{"formula": "Ge2AsTe4", "sg": "C2/m", "xc": "r²SCAN+rVV10", "CIE 1976 lightness": 84, "a*": -2, "b* (CIELAB color)": 2, "chroma (C*_ab)": 2}
{"formula": "Ti2Pd3Ag", "sg": "P4/mmm", "xc": "DFT (r2SCAN)", "CIE 1976 lightness": 72, "a*": 2, "b* (CIELAB color)": 2, "chroma (C*_ab)": 3}
{"formula": "Sc2IrGa6", "sg": "Cmmm", "xc": "DFT (r2SCAN)", "CIE 1976 lightness": 77, "a*": 1, "b* (CIELAB color)": 4, "chroma (C*_ab)": 4}
{"formula": "Ca2LaNi4In2", "sg": "C2/m", "xc": "DFT (r2SCAN)", "CIE 1976 lightness": 79, "a*": 0.00, "b* (CIELAB color)": 2, "chroma (C*_ab)": 2}
{"formula": "Pt2Cu3Au", "sg": "P4/mmm", "xc": "DFT (r2SCAN)", "CIE 1976 lightness": 81, "a*": 4, "b* (CIELAB color)": 3, "chroma (C*_ab)": 5}
{"formula": "Ba3Au2Zn2", "sg": "Immm", "xc": "DFT (r2SCAN)", "CIE 1976 lightness": 83, "a*": 1, "b* (CIELAB color)": 4, "chroma (C*_ab)": 4}
{"formula": "CaMg2Au6", "sg": "Immm", "xc": "DFT (r2SCAN)", "CIE 1976 lightness": 87, "a*": -3, "b* (CIELAB color)": 6, "chroma (C*_ab)": 7}
{"formula": "Ni2CuAl", "sg": "Fm-3m", "xc": "DFT (r2SCAN)", "CIE 1976 lightness": 80, "a*": 0.00, "b* (CIELAB color)": 6, "chroma (C*_ab)": 6}
{"formula": "Ca4Sn2N", "sg": "I4_1/amd", "xc": "DFT (r2SCAN)", "CIE 1976 lightness": 73, "a*": 0.00, "b* (CIELAB color)": -2, "chroma (C*_ab)": 2}
{"formula": "Sr2AuIn5", "sg": "Cmcm", "xc": "DFT (r2SCAN)", "CIE 1976 lightness": 82, "a*": 1, "b* (CIELAB color)": -1, "chroma (C*_ab)": 2}
{"formula": "Sc2AsTe", "sg": "P63/mmc", "xc": "DFT (r2SCAN)", "CIE 1976 lightness": 65, "a*": 3, "b* (CIELAB color)": 0.00, "chroma (C*_ab)": 3}
{"formula": "Sc2Zn3Ga2", "sg": "C2/m", "xc": "DFT (r2SCAN)", "CIE 1976 lightness": 77, "a*": -2, "b* (CIELAB color)": 3, "chroma (C*_ab)": 3}
{"formula": "TiTa2Pd", "sg": "P4mm", "xc": "DFT (r2SCAN)", "CIE 1976 lightness": 82, "a*": -1, "b* (CIELAB color)": 7, "chroma (C*_ab)": 7}
{"formula": "MnRuIrAl", "sg": "F-43m", "xc": "DFT (r2SCAN)", "CIE 1976 lightness": 78, "a*": 1, "b* (CIELAB color)": 1, "chroma (C*_ab)": 2}
{"formula": "ThPt2Si2", "sg": "P4/nmm", "xc": "DFT (r2SCAN)", "CIE 1976 lightness": 74, "a*": 0.00, "b* (CIELAB color)": 3, "chroma (C*_ab)": 3}
{"formula": "ScIrPdIn", "sg": "F-43m", "xc": "DFT (r2SCAN)", "CIE 1976 lightness": 71, "a*": 5, "b* (CIELAB color)": 0.00, "chroma (C*_ab)": 5}
{"formula": "La2Ni3Zn5", "sg": "P-4m2", "xc": "DFT (r2SCAN)", "CIE 1976 lightness": 83, "a*": 1, "b* (CIELAB color)": 6, "chroma (C*_ab)": 6}
{"formula": "TiPdZnAl", "sg": "F-43m", "xc": "DFT (r2SCAN)", "CIE 1976 lightness": 70, "a*": 6, "b* (CIELAB color)": 2, "chroma (C*_ab)": 6}
{"formula": "La3Ir4Al7", "sg": "C2/m", "xc": "DFT (r2SCAN)", "CIE 1976 lightness": 80, "a*": -1, "b* (CIELAB color)": 6, "chroma (C*_ab)": 6}
{"formula": "SrEuMnO4", "sg": "I4mm", "xc": "r²SCAN+U", "CIE 1976 lightness": 40, "a*": 6, "b* (CIELAB color)": -3, "chroma (C*_ab)": 6}
{"formula": "Ca8AgSn2", "sg": "C2/m", "xc": "DFT (r2SCAN)", "CIE 1976 lightness": 75, "a*": 3, "b* (CIELAB color)": 1, "chroma (C*_ab)": 3}
{"formula": "YZn6Ga6", "sg": "Immm", "xc": "DFT (r2SCAN)", "CIE 1976 lightness": 90, "a*": 1, "b* (CIELAB color)": 0.00, "chroma (C*_ab)": 1}
{"formula": "CdMo6S8", "sg": "R-3", "xc": "DFT (r2SCAN)", "CIE 1976 lightness": 71, "a*": 6, "b* (CIELAB color)": -3, "chroma (C*_ab)": 6}
{"formula": "Sc2MnZnC", "sg": "P4/mmm", "xc": "DFT (r2SCAN)", "CIE 1976 lightness": 73, "a*": -3, "b* (CIELAB color)": 0.00, "chroma (C*_ab)": 3}